DFT (r2SCAN) gives Ge2SiN4 (space group P2_1/m) a lattice parameter a of 7.877 Å, a unit-cell edge length b of 3.020 Å and a c lattice constant of 7.901 Å.
DFT (r2SCAN) predicts that In substituting for Ti (In(Ti)) in RuTiO4 (space group Cmmm) (1 in 4) has a lattice parameter a of 6.523 Å, a unit-cell edge length b of 6.655 Å, a c lattice constant of 3.009 Å, an average distance from the dopant site to its 6 nearest neighbors of 2.126 Å and a relative variation of the volume per atom of 2.915 %.
DFT-PBE predicts that Ga2AlAs3 (space group P3m1) has a lattice parameter a of 4.072 Å and a c lattice constant of 9.965 Å.
r2SCAN+D3(BJ) gives Hf4S5ClSe2 (space group P3m1) (far pair) a lattice parameter a of 7.270 Å, a c lattice constant of 12.02 Å and a minimum distance between the two chlorine atoms of 5.892 Å.
DFT-PBE gives Mo substituting for Cu (Mo(Cu)) in L10 CuNi (1 in 16) a lattice parameter a of 2.540 Å, a c lattice constant of 3.541 Å, an average distance from the dopant site to its 12 nearest neighbors of 2.535 Å and a relative variation of the volume per atom of 0.982 %.
DFT-PBEsol predicts that In substituting for Zn in MgZnTe2 (space group R3m) (1 in 7) has a lattice parameter a of 4.467 Å, a c lattice constant of 21.84 Å, an average distance from the dopant site to its 4 nearest neighbors of 2.955 Å and a relative variation of the volume per atom of 2.719 %.
rev-vdW-DF2 gives In substituting for Ge (In(Ge)) in ScGeSbTe4 (space group R3m) (1 in 4) a lattice parameter a of 4.194 Å, a c lattice constant of 41.39 Å, an average distance from the dopant site to its 6 nearest neighbors of 3.033 Å and a relative variation of the volume per atom of 0.748 %.
DFT-PBEsol gives a nanosheet of SrFI a lattice parameter a of 4.177 Å, a mean nearest-neighbour (NN) spacing of 2.781 Å, a z_max − z_min of the atomic positions of 5.970 Å and a Sr–neighbour distance averaged over the 4 closest atoms of 2.482 Å.